crystal  case  functional  remark  result
polar orthorhombic (Pca21) ZrO2 with Si on 12.5% of the cation sites, with the dopants filling adjacent cation planes in turn, normal to the polar phase's a axis  stress-free, Zr28Si4O64 cell, single domain, axis 1 the long one and 3 along the polarization as counted from fluorite  DFT (LDA)  not checked against measurements  piezoelectric constant e31 0.61 C/m²; piezoelectric constant e32 -1.74 C/m²; piezoelectric constant e15 0.14 C/m²; piezoelectric constant e24 1.15 C/m²
gadolinium- and gallium-doped Pca2_1 ZrO$_{2}$ with the two dopants on 6.25% and 6.25% of the cation sites respectively and 3.12% of the O sites vacant for charge compensation  stress-free, one quasi-random Zr28Gd2Ga2O62 cell, single domain, axis 1 the long one and 3 along the polarization as counted from fluorite  r2SCAN+rVV10  not checked against measurements  piezoelectric constant e31 0.57 C/m²; piezoelectric constant e32 -3.76 C/m²; piezoelectric constant e15 0.24 C/m²; piezoelectric constant e24 0.94 C/m²
yttrium-substituted ZrO$_{2}$ in the ferroelectric o-phase (Pca21) with a cation doping level of 12.5%, a compensating vacancy concentration of 3.12% of O sites and sequential dopant filling of adjacent (001) cation layers  stress-free, Zr28Y4O62 cell, single domain, axis 1 the long one and 3 along the polarization as counted from fluorite  DFT-r2SCAN  not checked against measurements; the polar phase is strongly distorted  piezoelectric constant e31 0.40 C/m²; piezoelectric constant e32 -1.11 C/m²; piezoelectric constant e15 0.09 C/m²; piezoelectric constant e24 0.98 C/m²
Ge-alloyed polar Pca2₁ Hf$_{0.5}$Zr$_{0.5}$O$_{2}$ with Ge on 6.25% of cation sites  (001) film at -3% biaxial strain, one quasi-random Hf15Zr15Ge2O64 cell, single domain, axis 1 the long one and 3 along the polarization as counted from fluorite  r2SCAN+rVV10  not checked against measurements  piezoelectric constant e31 -0.80 C/m²; piezoelectric constant e32 -1.73 C/m²; piezoelectric constant e15 -0.04 C/m²; piezoelectric constant e24 0.74 C/m²
yttrium- and cerium-doped Pca2_1 Hf$_{0.5}$Zr$_{0.5}$O$_{2}$ with the two dopants on 12.5% and 6.25% of the cation sites respectively and 3.12% of the O sites vacant for charge compensation  stress-free, one quasi-random Hf13Zr13Y4Ce2O62 cell, single domain, axis 1 the long one and 3 along the polarization as counted from fluorite  DFT-PBEsol  not checked against measurements; the polar phase is strongly distorted; a more distorted form of the stress-free polar phase is lower  piezoelectric constant e31 0.63 C/m²; piezoelectric constant e32 -0.24 C/m²; piezoelectric constant e15 0.18 C/m²; piezoelectric constant e24 0.92 C/m²
gadolinium- and silicon-doped Pca2_1 ZrO$_{2}$ with the two dopants on 6.25% and 3.12% of the cation sites respectively and 1.56% of the O sites vacant for charge compensation  stress-free, one quasi-random Zr29Gd2SiO63 cell, single domain, axis 1 the long one and 3 along the polarization as counted from fluorite  DFT (LDA)  not checked against measurements  piezoelectric constant e31 -0.01 C/m²; piezoelectric constant e32 -1.24 C/m²; piezoelectric constant e15 0.21 C/m²; piezoelectric constant e24 0.90 C/m²
wurtzite Al0.67Sc0.33N with Zn on 8.33% of the cation sites and Hf on 8.33% of the cation sites  stress-free, one quasi-random Al24Sc16Hf4Zn4N48 cell, single domain  r2SCAN+rVV10  not checked against measurements  piezoelectric constant e31 -0.76 C/m²; piezoelectric constant e15 -0.21 C/m²; piezoelectric constant e31,f of a clamped film -3.43 C/m²
wurtzite AlN with Mg on 33.3% of the cation sites and Ta on 16.7% of the cation sites  stress-free, one quasi-random Al24Mg16Ta8N48 cell, single domain  DFT-HSE06  not checked against measurements  piezoelectric constant e31 -0.55 C/m²; piezoelectric constant e15 -0.18 C/m²; piezoelectric constant e31,f of a clamped film -2.87 C/m²
wurtzite-type Al$_{0.75}$Sc$_{0.25}$N substituted with beryllium on 12.5% of the cation sites and compensating nitrogen vacancies on 4.17% of the nitrogen sites  stress-free, one quasi-random Al30Sc12Be6N46 cell, single domain  r2SCAN+rVV10  not checked against measurements  piezoelectric constant e31 -0.67 C/m²; piezoelectric constant e15 -0.17 C/m²; piezoelectric constant e31,f of a clamped film -1.79 C/m²
barium-doped ZrO$_{2}$ in the polar Pca2_1 phase, Ba on 3.12% of cation sites with compensating V_O on 1.56% of O sites  (001) film at -2% biaxial strain, one quasi-random Zr31BaO63 cell, single domain, axis 1 the long one and 3 along the polarization as counted from fluorite  DFT (LDA)  not checked against measurements  piezoelectric constant e31 -0.60 C/m²; piezoelectric constant e32 -2.06 C/m²; piezoelectric constant e15 -0.01 C/m²; piezoelectric constant e24 0.81 C/m²
aluminum-doped ZrO$_{2}$ in the polar Pca2_1 phase, Al on 18.8% of cation sites with compensating V_O on 4.69% of O sites  stress-free, one quasi-random Zr26Al6O61 cell, single domain, axis 1 the long one and 3 along the polarization as counted from fluorite  DFT (LDA)  not checked against measurements; the polar phase is strongly distorted  piezoelectric constant e31 0.52 C/m²; piezoelectric constant e32 -0.72 C/m²; piezoelectric constant e15 0.22 C/m²; piezoelectric constant e24 1.14 C/m²
terbium-doped Hf$_{0.5}$Zr$_{0.5}$O$_{2}$ in the polar Pca2_1 phase, Tb on 12.5% of cation sites with compensating V_O on 3.12% of O sites  stress-free, one quasi-random Hf14Zr14Tb4O62 cell, single domain, axis 1 the long one and 3 along the polarization as counted from fluorite  r2SCAN+rVV10  not checked against measurements  piezoelectric constant e31 -0.06 C/m²; piezoelectric constant e32 -1.17 C/m²; piezoelectric constant e15 0.22 C/m²; piezoelectric constant e24 0.74 C/m²